HSE predicts that Sn on In's site next to Zn on In's site in bixbyite In2O3 [Ia-3] (charge +1, spin 1/2, on the In site with 6 O at a mean 2.19 Å and the In site with 6 O at a mean 2.19 Å, about C1 symmetry, nucleus: In with 6 O at 2.15 to 2.19 Å, 2.17 Å from the atom with the most spin) (remark: a lower, rearranged state exists) has a ¹¹⁵In nuclear quadrupole coupling constant of -105 MHz, a nuclear quadrupole coupling asymmetry η of 0.17, a net spin within the atom's Voronoi cell of -0.009 electrons, a net s-electron spin within the atom's projector augmented-wave sphere of -0.005 electrons, a p-orbital spin population in the atom's PAW sphere of -0.007 electrons and an integrated d spin density inside the atomic PAW sphere of -0.001 electrons.

r²SCAN predicts that a pair made of Hf-site La and Hf-site W (La_Hf–W_Hf) in ordered Hf0.5Zr0.5O2 [Pc] (ordered alloy, ground-state structure in each charge state) (remark: not checked against measurements) has a lowest principal value of the defect elastic dipole, q = +1, Fermi energy at the valence-band maximum (expansion positive) of 8.7 eV, an intermediate principal component of the defect elastic dipole in charge state +1, Fermi energy at the valence-band maximum, positive for a defect that expands the host of 15.8 eV and a largest principal value of the elastic dipole tensor in charge state +1 with the Fermi level at the VBM (positive for lattice expansion) of 16.1 eV.